ωB97M-V//ωB97X-D3(BJ) gives the reactant adduct in the vapor-phase ligand-exchange step MoF6 + AlCl3 → MoClF5 + AlCl2F (singlet) (remark: not checked against measurements) a ΔH_298 with respect to the isolated reactants of -42.4 kJ/mol.

HSE06-D3//r2SCAN+rVV10 predicts that N2 adsorption complex on hydroxylated m-HfO2(-111) (2.3 terminal OH/nm², 2.3 bridging OH/nm², 2.3 H2O/nm²) (coverage 0.76 per nm², intact) (remark: not checked against measurements) has a binding energy to the surface (negative if bound) of -0.27 eV.

PW6B95-D3(BJ)//ωB97X-D3(BJ) gives the gas-phase protolysis Ir(acac)(CO)2 + HN(CH3)2 → Ir(N(CH3)2)(CO)2 + Hacac (Hacac: acetylacetone (enol), acac: acetylacetonate) (remark: the same calculation in ωB97M-V missed its lab check on transition metals' reaction enthalpies) an enthalpy change from reactants to products at 298 K of 120.2 kJ/mol.

r2SCAN+rVV10 predicts that a 3-atom Ir nanocluster on a single-layer 1T-PtSe2 nanosheet (remark: this method missed its lab check; reactions weren't searched for, so a lower one may exist) has an energy of the surface-bond-breaking configuration relative to the lowest-energy intact configuration of -3.83 eV.

r2SCAN meta-GGA gives a free-standing 0.96 nm diameter [111] nanowire of RuAl [Pm-3m] (28 atoms per repeat, as Al14Ru14) (remark: not checked against measurements; magnetic here, unlike the bulk, perhaps spuriously) an energy per atom relative to the bulk crystal at 0 K of 0.928 eV/atom and an excess energy normalized by the nominal surface area at 0 K of 2.68 J m⁻².

r2SCAN meta-GGA gives a Zn atom (bonded to 4 O at 1.90 to 2.16 Å) in amorphous In-Ga-Zn oxide (In:Ga:Zn = 1:3:6) (defect-free, quenched sample 3) (remark: such values missed their lab check; a learned potential made the glass) a ⁶⁷Zn quadrupolar coupling constant C_Q of 31.7 MHz and an electric field gradient asymmetry parameter of 0.48.

DD-PBE0 on r2SCAN geometries predicts that an extra K atom in amorphous AlN (charge +1, mean over cells) (remark: not checked against measurements; a learned potential made the glass; a lower path may be missing) has a ΔE‡ for 10 Å migration from the lowest-energy site of 4.44 eV.

HSE06 on r2SCAN geometries predicts that an In atom (bonded to 6 O at 2.16 to 2.29 Å) in amorphous In-Ga mixed oxide with a molar In-to-Ga ratio of 3:1 (defect-free, quenched sample 3) (remark: such values missed their lab check, which had only other elements; a learned potential made the glass) has a QCC C_Q for In-115 of 217 MHz.

r2SCAN-D4/SMD//B3LYP-D4 predicts that the aqueous cleavage of the B-O bond of B(OH)2-OSi(OH)3 (a cluster model of borosilicate glass) by water (helped by NH3) (3 further explicit waters, etchant at 1 mol/L, associative path) (remark: this method missed its lab check; the change with temperature is unreliable) has a per-bond log10 TST rate (rate in s⁻¹) for 1 M etchant at T = 80 °C of 6.4.

HSE06 on r2SCAN geometries gives c-Si (Fd-3m) containing 1.5×10²¹ In atoms per cm³ on lattice sites (3.12 at.%) (periodic array of neutral dopants, at the undoped r2SCAN lattice, no spin-orbit coupling) (remark: not checked against measurements) a spectral weight of the unfolded band at the Fermi surface of 64 %, a proportion of the band's wavefunction weight on In sites at E = EF of 13 % and a replaced-atom character of the undoped band at the Fermi surface of 3.1 %.

RPBE gives hexagonal ruthenium (Ru) [P63/mmc] (under a constant hydrostatic tension of 2 GPa, in shear on (0001) along [1-100], other stresses relaxed, stress and strain counted from the hydrostatic state) a true shear stress at a shear strain of 1.4% of 2.44 GPa, a true shear stress at a shear strain of 3.5% of 6.01 GPa, a true shear stress at a shear strain of 7% of 11.3 GPa, a true shear stress at a shear strain of 10.5% of 14.7 GPa, a true shear stress at a shear strain of 12.2% of 15.5 GPa and a true shear stress at a shear strain of 14% of 15.1 GPa.

PBE0-D3(BJ) predicts that the gas-phase reaction SrCp2 + NH3 → SrCp(NH2) + CpH (remark: not checked against measurements) has a reaction enthalpy change, ΔH_rxn (298 K) of 158.1 kJ/mol and an entropy of reaction at 298 K and 1 bar of 33 J/(mol K).

r2SCAN + Landauer transport gives the asymmetric 48.9° grain boundary (1 -4 0)/(-10 -2 7) (Σ51) in CsCl-type OsAl (remark: this method missed its lab check on pure metals' clean boundaries; a lower structure may exist) an area-specific resistance of 1.81 fΩ m², a mean electron reflection probability for incidence from the (1 -4 0) grain of 69.7 %, a mean electron reflection probability for incidence from the (-10 -2 7) grain of 71.3 % and an areal Landauer conductance of 0.3904 ×10¹⁵ S/m².

PBEsol at r2SCAN's lattice gives Ge on Al's site next to interstitial H in alpha-Al2O3 [R-3c] (charge 0, C3 symmetry, local vibrational mode: the 2nd highest of 2, a bend or wag of H across its bond to Ge, 2-fold degenerate) a wave number within the harmonic approximation of 1179 cm-1.

scalar-relativistic PBE0 predicts that a two-atom system of uncharged Tc and Hf in free space (lowest electronic state found, head-on collision, by centre-of-mass energy) (remark: not checked against measurements; lacks spin-orbit coupling, which matters here) has a r_min at 1 eV of 1.674 Å, a r_min at 3 eV of 1.620 Å, a r_min at 10 eV of 1.508 Å, a r_min at 30 eV of 1.352 Å and a r_min at 100 eV of 1.138 Å.

r2SCAN+rVV10 gives the reaction N-H* + hexyne → N-(hexyne·H)* (hexyne = 3-hexyne) on amorphous Si3N4 surface with 4.3 NH2 nm⁻² and 4.3 NH nm⁻² (1.16 nm² cell) (remark: not checked against measurements; its edge-sharing tetrahedra may be unusually reactive; one patch of a glass that a learned potential made; the slab has a lower form) an adsorbed-product state energy with respect to the isolated reactants of -1.55 eV.

transition-state theory on r2SCAN+rVV10 with RPBE's prefactor gives an Au adatom on Ni(111) (remark: this method missed its lab check on barriers) a surface-diffusion hop rate per path, lowest-barrier direction, 25 °C of 2.1e+10 s⁻¹ and a surface-diffusion hop rate per path, lowest-barrier direction, 100 °C of 4.6e+10 s⁻¹.

ωB97M-V/C-PCM//B3LYP-D4 predicts that the H3PO4-assisted Si-O hydrolysis step in aqueous etching of SiO2 (modeled by the Si(OSiH3)F2-OSiH3 cluster) (3 further explicit waters, etchant at 1 mol/L, an alternative to the lowest path found, associative path) (remark: this method missed its lab check) has a Gibbs free energy barrier at 25 °C (largest rise from the reactants or any preceding minimum) of 78.5 kJ/mol.

PBEsol ΔSCF on HSE06 geometries predicts that an O atom (bonded to 4 Al at 1.86 to 2.07 Å; 2.8 Å from the defect's centre; 3.8 Å into the amorphous Al2O3 from the interface at the N face (000-1) of GaN) at interstitial H (charge -1; 5.0 Å into the amorphous Al2O3 from the interface at the N face (000-1) of GaN) in a stack of (0001) GaN capped with Al2O3 (remark: atoms' shifts narrowly missed their lab check; one small model of the interface; the glass has partly ordered) has a ΔEB(O 1s) relative to the same atom in the defect-free system of -0.39 eV, an O 1s chemical shift due to initial-state effects, relative to the same atom in the defect-free system of -0.35 eV and a final-state term of ΔEB(O 1s) relative to the same atom in the defect-free model of -0.04 eV.

HSE06 on r2SCAN geometries gives a Ga atom (bonded to 4 O; 3.91 Å from the defect) at an O vacancy holding one H (charge -1; as H on metal; the missing O was bonded to 3 Ga; nearest metals Ga at 1.5 Å, Ga at 1.7 Å, Ga at 2.1 Å, Ga at 3.2 Å and Ga at 3.4 Å) in amorphous Ga-Zn mixed oxide with a molar Ga-to-Zn ratio of 5:1 (remark: such values missed their lab check; a learned potential made the glass; metals trap two of the electrons, and in HSE06 such forms are almost never as stable as charge +1) a C_Q(⁷¹Ga) of -6.9 MHz.

one-shot HSE06 on r2SCAN+rVV10 orbitals and geometries predicts that an unsupported (001) nanosheet comprising 6 cationic layers of t-Hf0.5Zr0.5O2 (P42/nmc) (indexed on a 3.6 × 3.6 × 5.2 Å cell, Hf and Zr in alternate planes, with 2 × (O replaced by NH) on each face per 26 Å² cell) (remark: not checked against measurements; it may have no barrier to the lower form; only metastable) has a specific surface energy (mean of both faces, relative to the crystal and free NH3 and H2O at 0 K) of 2.68 J m⁻², an E_rel w.r.t. bulk monoclinic P21/c, NH3(g) and H2O(g) at 0 K of 839.4 meV per cation and an E_sub per O replaced by NH (referenced to the clean slab, NH3 consumed, H2O formed, negative if favored) of 1.104 eV.

ωB97X-D3(BJ) predicts that gaseous WCl2Br (name: bromodichlorotungsten) has a harmonic frequency 1 of 6 (lowest to highest) of 65 cm-1, a harmonic frequency 2 of 6 (lowest to highest) of 77 cm-1, a harmonic frequency 3 of 6 (lowest to highest) of 96 cm-1, a harmonic frequency 4 of 6 (lowest to highest) of 289 cm-1, a harmonic frequency 5 of 6 (lowest to highest) of 415 cm-1 and a harmonic frequency 6 of 6 (lowest to highest) of 427 cm-1.

r2SCAN with spin–orbit coupling gives hexagonal In9Ir2Ba [P6/mmm] (r2SCAN structure) a ballistic conductance per unit area across the (0001) plane of 0.197 ×10¹⁵ S/m², a ballistic conductance per unit area across the (10-10) plane of 0.146 ×10¹⁵ S/m², a ballistic conductance per unit area across the (11-20) plane of 0.149 ×10¹⁵ S/m² and a ballistic conductance per unit area across the (10-11) plane of 0.184 ×10¹⁵ S/m².

r2SCAN meta-GGA predicts that BeO (wurtzite), Zn content 41.7% of cation sites (stress-free, one quasi-random Be28Zn20O48 cell) (remark: not checked against measurements) has an ε11^S (static, ⊥ c) of 8.93, a clamped static relative permittivity along the c axis of 9.17, a high-frequency dielectric constant perpendicular to the c axis of 3.42 and an εzz^∞ (z ∥ c) of 3.50.